Simulation summary

Ni(111) at a terrace loading of 4.8 Br/nm², etch step *NiBr + *Br → NiBr2(g) (the Ni is an adatom, and takes Br from the terrace), 0.83 nm² surface cell
functional: r²SCAN+rVV10
Bader charge of the reacting Br atom at the transition state: -0.43 e